Computed values

formula  symmetry  theory  band gap at 300 K in r2SCAN+rVV10 [eV]
Cu₃TaTe₄  P4̄3m, no. 215  r2SCAN  1.20
ordered MgTe₀.₅S₀.₅  I4̄2d, no. 122  r2SCAN  2.65